| formula | symmetry | case | method | remark | result |
|---|---|---|---|---|---|
| In₂Te | Cmcm | (010)-oriented surface, film thickness 12.9 Å | HSE06 | - | density of states within about 0.2 eV of the Fermi energy 0.287 states/eV per atom |
| YScAg4 | P4/mmm | (101) surface, 10.0 Å film | optB86b-vdW | - | density of states within about 0.2 eV of the Fermi energy 0.577 states/eV per atom |
| YScAsTe | R3m | (11-20) surface, 8.0 Å film | PBEsol | - | density of states within about 0.2 eV of the Fermi energy 0.573 states/eV per atom |
| Ru₂Rh₂Co₃ | R3m | (11-20)-oriented surface, film thickness 5.2 Å | r2SCAN | doubtful | density of states within about 0.2 eV of the Fermi energy 0.946 states/eV per atom; degree of spin polarisation around EF -35.67 %; highest spin moment of any atom 2.207 μ_B |